First-principles data

ZnO(101̄0) with a ZrVSi overlayer by DFT (r2SCAN) -> γ_int -2.42 J/m²
ZnS(110) with a NbRh overlayer by DFT (r2SCAN) -> γ_int 0.79 J/m²